DFT results

* Ga2 Rb4 S5 (P$\bar{1}$): r²SCAN+rVV10 mean Bader charge (Rb) 0.81 e, mean Bader charge (Ga) 1.28 e, mean Bader charge (S) -1.16 e
* Al2 La3 O9 V1 (C2/m): r²SCAN+U mean Bader charge (La) 2.15 e, mean Bader charge (Al) 2.60 e, mean Bader charge (V) 1.94 e, mean Bader charge (O) -1.51 e